r2SCAN meta-GGA gives DyRhSn in P-62m (remark: 4f moments left out) a net spin moment of 0.00 μB/atom. r2SCAN meta-GGA gives NbRuP in Pnma a net spin moment of 0.00 μB/atom. r2SCAN meta-GGA gives Er3Ni2Bi3 in Imm2 (remark: 4f moments left out) a net spin moment of 0.00 μB/atom. r2SCAN+rVV10 gives ZnNiF6 in P42nm a net spin moment of 0.00 μB/atom. r2SCAN meta-GGA gives Rh6Ir3Au in P4/mmm a net spin moment of 0.00 μB/atom. r2SCAN meta-GGA predicts that EuNbF6 in R-3m has a net spin moment of 1.00 μB/atom. r2SCAN+rVV10 gives Ra2Ca2Bi2O in Imm2 a net spin moment of 0.00 μB/atom. r2SCAN meta-GGA predicts that AcPtGa in P-62m has a net spin moment of 0.00 μB/atom.